Calculations on Sc<sub>4</sub>TiN<sub>5</sub> (I4/mmm, tetragonal) with r²SCAN+rVV10 yield an E<sub>form</sub> of -2.20 eV/atom.
Calculations on dittmarite-type KMnPO<sub>4</sub>·H<sub>2</sub>O with r²SCAN+U+rVV10 yield an E<sub>form</sub> of -2.07 eV/atom.
Calculations on α-Mg<sub>3</sub>N<sub>2</sub> with r²SCAN yield an E<sub>form</sub> of -0.92 eV/atom. When Mg3N2 (Ia-3) is measured, the formation enthalpy is -461 kJ/mol (cubic).
With r²SCAN, we obtain for LiBaN (P42/mmc) an E<sub>form</sub> of -0.49 eV/atom.
Calculations on La<sub>7</sub>Ni<sub>16</sub> (I-42m, tetragonal) with r²SCAN yield an E<sub>form</sub> of -0.28 eV/atom.
With HSE06+D3, we obtain for Dy3In5O12 (Ia-3d) an E<sub>form</sub> of -2.40 eV/atom.
With r²SCAN, we obtain for alpha-Cr<sub>2</sub>O<sub>3</sub> an E<sub>form</sub> of -2.44 eV/atom. Experimentally, it has a formation enthalpy of -1139.7 kJ/mol (298 K).
Calculations on SrMn<sub>2</sub>F<sub>6</sub> (P-31m, trigonal) with r²SCANh yield an E<sub>form</sub> of -3.41 eV/atom.
With r²SCAN, we obtain for Sc<sub>2</sub>SnO<sub>5</sub> (Cmcm, orthorhombic) an E<sub>form</sub> of -3.07 eV/atom.
Calculations on Pa<sub>2</sub>AuZn<sub>3</sub> (Fmmm, orthorhombic) with r²SCAN yield an E<sub>form</sub> of -0.25 eV/atom.
With r²SCAN, we obtain for ZnBe3Se4 (I-42m) an E<sub>form</sub> of -0.90 eV/atom.
Calculations on ordered Sc<sub>2</sub>Sn<sub>0.125</sub>Ge<sub>1.875</sub>O<sub>7</sub> (R-3m, rhombohedral) with r²SCAN yield an E<sub>form</sub> of -2.76 eV/atom.
Calculations on BaZr<sub>4</sub>S<sub>8</sub> (R-3m, rhombohedral) with r²SCAN+rVV10 yield an E<sub>form</sub> of -1.96 eV/atom.
Calculations on ferroelectric SrBi<sub>2</sub>Ta<sub>2</sub>O<sub>9</sub> with r²SCAN+rVV10 yield an E<sub>form</sub> of -2.66 eV/atom.
With r²SCAN, we obtain for Ni<sub>21</sub>Ga<sub>2</sub>B<sub>6</sub> (Fm-3m, cubic) an E<sub>form</sub> of -0.29 eV/atom.
With HSE, we obtain for Bi<sub>12</sub>GeO<sub>20</sub> (I23, cubic) an E<sub>form</sub> of -1.19 eV/atom.
With r²SCAN+U+rVV10, we obtain for CuC<sub>3</sub>H<sub>2</sub>O<sub>4</sub>·H<sub>2</sub>O (Pmn2<sub>1</sub>, orthorhombic) an E<sub>form</sub> of -0.89 eV/atom.
With r²SCAN, we obtain for ZnSnNb<sub>2</sub>O<sub>8</sub> (P2, monoclinic) an E<sub>form</sub> of -2.44 eV/atom.
Calculations on CdCl<sub>2</sub> (R-3m, rhombohedral) with r²SCAN+rVV10 yield an E<sub>form</sub> of -1.43 eV/atom. As measured, it has a formation enthalpy of -92.149 kcal/mol (298 K).
Calculations on PbZn<sub>15</sub>Ge<sub>16</sub>O<sub>48</sub> (R3, rhombohedral) with r²SCANh yield an E<sub>form</sub> of -1.74 eV/atom.
Calculations on Zn3V2O8 (Cmce) with r²SCAN yield an E<sub>form</sub> of -2.16 eV/atom.
Calculations on La<sub>4</sub>Cu<sub>3</sub>O<sub>4</sub>S<sub>4</sub> (I-42m, tetragonal) with r²SCAN yield an E<sub>form</sub> of -2.39 eV/atom.
Calculations on CsTe<sub>4</sub> (P2<sub>1</sub>/c, monoclinic) with r²SCAN+rVV10 yield an E<sub>form</sub> of -0.48 eV/atom.
Calculations on V40BC16 (P1) (no spin) with r²SCAN yield an E<sub>form</sub> of -0.46 eV/atom.